First-principles data

Task: estimate the ωB97X-D3(BJ) result for gaseous Si(CF3)F⁺ (doublet, cation of: fluoro(trifluoromethyl)silicon).
Answer: Si-C internuclear distance 2.231 angstrom, central atom–ligand distance d(Si–F) 1.553 angstrom and C–Si–F interatomic angle 102 degrees

Task: estimate the ωB97X-D3(BJ) result for the reactant complex of the gas-phase reaction Al(CH3)3 + Si(OH)3(Si(OH)3) → Al(Si(OH)3)(CH3)2 + Si(OH)3(CH3) (singlet; second reactant: a molecular model of an oxygen vacancy, which is an Si-Si bond; surface modeled: silica).
Answer: r(Si–C) for the bond made in the reaction 3.80 angstrom and Mayer bond order of the Si–C bond formed in the reaction 0.00

Q: What does B3LYP-D4/C-PCM give for the third transition state in the aqueous cleavage of the Si-C bond of SiF3-CH3 (a cluster model of a low-k organosilicate) by HF (6 further explicit waters, etchant at 1 mol/L, associative path; at this point: Si-C breaks and H transfer)?
A: The distance between the central Si and the leaving C is 2.203 angstrom and the imag. freq. (abs. value) is 1364 cm^-1.

Task: estimate the ωB97X-D3(BJ) result for the transition state of the gas-phase reaction HfCpCl3 + Si(NH2)4 → Hf(NH2)Cl3 + Si(NH2)3(cyclo[CHCHCHCHCH]) (singlet path, step 2 of 2; second reactant: a molecular model of an amino group; surface modeled: silicon nitride) (remark: another of the model's groups binds in the highest saddle, which may lie too low).
Answer: r(Si–C) for the bond made in the reaction 1.89 angstrom and Mayer bond order of the Si–C bond formed in the reaction 0.94

Task: estimate the ωB97X-D3(BJ) result for the transition state of the gas-phase ligand exchange Ga(CH3)3 + SiH(CH3)3 → GaH(CH3)2 + Si(CH3)4 (singlet path).
Answer: distance between the Si and C atoms of the bond being made 2.44 angstrom and Mayer bond order (MBO) of the Si–C bond being formed 0.42

Q: What does ωB97X-D3(BJ) give for the transition state of the gas-phase ligand exchange Al(CH3)2Cl + SiH3N(CH3)2 → Al(N(CH3)2)(CH3)Cl + SiH3CH3 (S = 0 pathway)?
A: The distance between the Si and C atoms of the bond being made is 2.16 angstrom and the Mayer bond order (MBO) of the Si–C bond being formed is 0.65.

Task: estimate the ωB97X-D3(BJ) result for gaseous SiMe2(NHSiMe3)⁻ (singlet, anion of: dimethyl(trimethylsilylamido)silicon).
Answer: central atom–ligand distance d(Si–C) 1.945 angstrom, central atom–ligand distance d(Si–N) 1.822 angstrom, C-Si-C angle (at the central atom) 97 degrees and C-Si-N angle (at the central atom) 99 degrees

Task: estimate the B3LYP-D4/C-PCM result for the second transition state in the aqueous cleavage of the Si-C bond of Si(OH)2F-CH3 (a cluster model of a low-k organosilicate) by F⁻ (3 further explicit waters, etchant at 1 mol/L, associative path; at this point: Si-C breaks and 2 H transfers).
Answer: distance between the central Si and the leaving C 2.576 angstrom and imag. freq. (abs. value) 904 cm^-1

Task: estimate the ωB97X-D3(BJ) result for the gas-phase insertion transition state [SiH(CH3)3···SiH2]‡ leading to CH3SiH2SiH(CH3)CH3 (S = 0 pathway).
Answer: length of the Si-C bond being cleaved 2.15 angstrom, Mayer bond order of the breaking Si–C bond 0.57, Si–Si distance of the bond being formed 2.41 angstrom, Mayer bond order of the forming Si-Si bond 0.73, distance between the Si and C atoms of the bond being made 2.21 angstrom and Mayer bond order (MBO) of the Si–C bond being formed 0.59

Task: estimate the ωB97X-D3(BJ) result for the gas-phase ligand-exchange reaction SiCl(CH3)3 + Zn(C2H5)2 → Si(CH2CH3)(CH3)3 + Zn(C2H5)Cl.
Answer: Si-C distance (new bond, first product) 1.88 angstrom, first-product Mayer bond order for the newly created Si–C bond 1.07, Hirshfeld charge of Si in the first product 0.38 e, r(Zn–Cl) for the bond formed in the second product 2.11 angstrom, second-product Mayer bond order for the newly created Zn–Cl bond 1.02 and charge on the zinc centre in the second product by Hirshfeld partitioning 0.50 e

Task: estimate the B3LYP-D4/C-PCM result for Si(CH3)3–CH3 in aqueous solution (initial state, bond at the dash not yet attacked).
Answer: distance between the central Si and the leaving C 1.878 angstrom

Q: What does B3LYP-D4/C-PCM give for the first intermediate in the aqueous cleavage of the Si-C bond of SiF3-CH2SiH3 (a cluster model of SiC or SiCO) by water (3 further explicit waters, in pure water, associative path; at this point: adduct)?
A: The distance between the central Si and the leaving C is 1.860 angstrom, the new Si–O bond length is 1.747 angstrom and the ∠(new bond, bond to LG) is 120 degrees.

Task: estimate the B3LYP-D4/C-PCM result for TS3 for Si–C cleavage by HF in the SiCN cluster model Si(NH2)3-CH2SiH3 in aqueous solution (3 further explicit waters, etchant at 1 mol/L, associative path; at this point: Si-C breaks and H transfer).
Answer: distance between the central Si and the leaving C 2.846 angstrom and imag. freq. (abs. value) 288 cm^-1

Q: What does ωB97X-D3(BJ) give for the product complex of the gas-phase ligand exchange Al(CH3)2Cl + SiCl4 → Al(CH3)Cl2 + SiCl3CH3 (singlet)?
A: The r(Si–C) for the bond made in the reaction is 1.83 angstrom and the Mayer bond order of the Si–C bond formed in the reaction is 1.21.

Task: estimate the B3LYP-D4/C-PCM result for the third transition state in the aqueous cleavage of the Si-C bond of SiF3-CH2SiH3 (a cluster model of SiC or SiCO) by water (3 further explicit waters, in pure water, associative path; at this point: Si-C breaks and H transfer).
Answer: distance between the central Si and the leaving C 2.004 angstrom and imag. freq. (abs. value) 1149 cm^-1

Q: What does ωB97X-D3(BJ) give for the reactant complex of the gas-phase reaction HfCpCl3 + cyclo[NHSiH2NHSiH2] → Hf(NHSiH2NHSiH2(cyclo[CHCHCHCHCH]))Cl3 (singlet; second reactant: a molecular model of a silazane ring of two Si; surface modeled: silicon nitride)?
A: The r(Si–C) for the bond made in the reaction is 3.48 angstrom and the Mayer bond order of the Si–C bond formed in the reaction is 0.00.

Task: estimate the B3LYP-D4/C-PCM result for the intermediate in the aqueous cleavage of the Si-C bond of Si(CH2SiH3)F2-CH2SiH3 (a cluster model of SiC or SiCO) by HF (3 further explicit waters, etchant at 1 mol/L, associative path; at this point: adduct).
Answer: distance between the central Si and the leaving C 1.871 angstrom

Task: estimate the ωB97X-D3(BJ) result for the transition state of the gas-phase reaction Ru(chd)(CO)2 + Si(CH3)(OSiH3)3 → Ru(Si(OSiH3)3)(CH3)(chd)(CO)2 (singlet path; second reactant: a molecular model of a methyl; surface modeled: a low-k organosilicate; chd: 1,3-cyclohexadiene).
Answer: length of the Si-C bond being cleaved 1.95 angstrom, Mayer bond order of the breaking Si–C bond 0.91, distance between the Ru and Si atoms of the bond being made 2.75 angstrom, Mayer bond order (MBO) of the Ru–Si bond being formed 0.29, distance between the Ru and C atoms of the bond being made 2.45 angstrom and Mayer bond order (MBO) of the Ru–C bond being formed 0.29

Task: estimate the ωB97X-D3(BJ) result for the transition state of the gas-phase reaction Al(CH3CH(CH3)O)(CH3)2 + Si(OCH3)(OSiH3)3 → Al(CH3CH(CH3)O)(CH3O)(CH3) + Si(CH3)(OSiH3)3 (singlet path; second reactant: a molecular model of a methoxy group; surface modeled: silica).
Answer: distance between the Si and C atoms of the bond being made 2.04 angstrom and Mayer bond order (MBO) of the Si–C bond being formed 0.82

Task: estimate the B3LYP-D4/C-PCM result for the second transition state in the aqueous cleavage of the Si-C bond of SiF3-CH2SiH3 (a cluster model of SiC or SiCO) by F⁻ (3 further explicit waters, etchant at 1 mol/L, associative path; at this point: Si-O forms).
Answer: distance between the central Si and the leaving C 1.872 angstrom, imag. freq. (abs. value) 46 cm^-1, internuclear distance of the nascent Si–O bond 2.681 angstrom and angle of the bond being formed to the leaving-group bond 179 degrees

Task: estimate the ωB97X-D3(BJ) result for the transition state of the gas-phase ligand exchange Pt(CH2CHCH2)2 + SiH2Cl2 → Pt(CH2CHCH2)Cl + SiH2ClCH2CHCH2 (singlet path, step 1 of 2).
Answer: r(Si–C) for the bond made in the reaction 2.83 angstrom and Mayer bond order of the Si–C bond formed in the reaction 0.16

Q: What does B3LYP-D4/C-PCM give for the second transition state in the aqueous cleavage of the Si-C bond of Si(OH)3-CH2SiH3 (a cluster model of SiC or SiCO) by water (helped by NH3) (3 further explicit waters, etchant at 1 mol/L, associative path; at this point: Si-C breaks and H transfer)?
A: The distance between the central Si and the leaving C is 2.823 angstrom and the imag. freq. (abs. value) is 208 cm^-1.

Q: What does ωB97X-D3(BJ) give for the gas-phase ligand-exchange reaction SiH(CH3)3 + Zn(C2H5)2 → SiH(CH2CH3)(CH3)2 + Zn(C2H5)(CH3)?
A: The distance between the Si and C atoms of the reacting bond in the first reactant is 1.87 angstrom, the MBO of the reacting Si–C bond in reactant 1 is 1.11, the Hirshfeld atomic charge on silicon in reactant 1 is 0.36 e, the r(Zn-C) for the reacting bond of reactant 2 is 1.96 angstrom, the Mayer bond order of the reacting Zn-C bond in the second reactant is 0.97 and the Hirshfeld atomic charge q(Zn) in the second reactant is 0.48 e.

Task: estimate the ωB97X-D3(BJ) result for the product complex of the gas-phase reaction Hf(CH3)2Cp2 + Si(OH)(OSiH3)3 → Hf(CH3)Cp2(OH) + Si(CH3)(OSiH3)3 (singlet; second reactant: a molecular model of a lone silanol; surface modeled: silica).
Answer: r(Si–C) for the bond made in the reaction 1.84 angstrom and Mayer bond order of the Si–C bond formed in the reaction 1.21

Q: What does B3LYP-D4/C-PCM give for the third transition state in the aqueous cleavage of the Si-C bond of SiF3-CH3 (a cluster model of a low-k organosilicate) by water (4 further explicit waters, in pure water, associative path; at this point: Si-C breaks and H transfer)?
A: The distance between the central Si and the leaving C is 2.054 angstrom and the imag. freq. (abs. value) is 1132 cm^-1.

Q: What does ωB97X-D3(BJ) give for gaseous SiMeCl3⁻ (doublet, anion of: trichloro(methyl)silane)?
A: The Si-C internuclear distance is 1.886 angstrom, the min. Si-Cl distance (centre to ligand) is 2.125 angstrom, the longest centre–ligand distance r_max(Si–Cl) is 2.284 angstrom, the smallest C–Si–Cl bond angle is 96 degrees, the largest ∠C–Si–Cl is 104 degrees and the smallest angle between two Si–Cl bonds at the same Si atom is 98 degrees.

Task: estimate the B3LYP-D4/C-PCM result for the second transition state in the aqueous cleavage of the Si-C bond of Si(OSiH3)3-CH3 (a cluster model of a low-k organosilicate) by HF with H3O⁺ (3 further explicit waters, etchant at 1 mol/L, its parts already together, associative path; at this point: Si-C breaks and H transfer).
Answer: distance between the central Si and the leaving C 2.035 angstrom and imag. freq. (abs. value) 1256 cm^-1

Task: estimate the PBE0-D3(BJ) result for gaseous Si(nPr)(NMe2)3.
Answer: r(Si-C) between the central atom and the ligand 1.876 angstrom, r(Si-N) between the central atom and the ligand 1.727 angstrom, intrinsic atomic orbital charge on the central Si 1.41 e and Q_Bader of the central Si 3.07 e

Task: estimate the ωB97X-D3(BJ) result for the gas-phase ligand-exchange reaction Si(CH3)4 + Zn(C2H5)2 → Si(CH2CH3)(CH3)3 + Zn(C2H5)(CH3).
Answer: distance between the Si and C atoms of the reacting bond in the first reactant 1.88 angstrom, MBO of the reacting Si–C bond in reactant 1 1.12, Hirshfeld atomic charge on silicon in reactant 1 0.39 e, r(Zn-C) for the reacting bond of reactant 2 1.96 angstrom, Mayer bond order of the reacting Zn-C bond in the second reactant 0.97 and Hirshfeld atomic charge q(Zn) in the second reactant 0.48 e

Task: estimate the B3LYP-D4/C-PCM result for the intermediate in the aqueous cleavage of the Si-C bond of SiF3-CH(SiH3)2 (a cluster model of SiC or SiCO) by HF (3 further explicit waters, etchant at 1 mol/L, associative path; at this point: adduct).
Answer: distance between the central Si and the leaving C 1.864 angstrom

Task: estimate the ωB97X-D3(BJ) result for the transition state of the gas-phase reaction HfCpCl3 + SiH(OSiH3)3 → HfHCl3 + Si(OSiH3)3(cyclo[CHCHCHCHCH]) (singlet path; second reactant: a molecular model of a hydride; surface modeled: silica) (remark: another of the model's groups binds in the highest saddle, which may lie too low).
Answer: distance between the Si and C atoms of the bond being made 2.70 angstrom and Mayer bond order (MBO) of the Si–C bond being formed 0.20

Task: estimate the ωB97X-D3(BJ) result for gaseous Si(CF3)Cl3⁻ (doublet, anion of: trichloro(trifluoromethyl)silane).
Answer: Si-C internuclear distance 1.974 angstrom, min. Si-Cl distance (centre to ligand) 2.104 angstrom, longest centre–ligand distance r_max(Si–Cl) 2.233 angstrom, smallest C–Si–Cl bond angle 94 degrees, largest ∠C–Si–Cl 100 degrees and smallest angle between two Si–Cl bonds at the same Si atom 100 degrees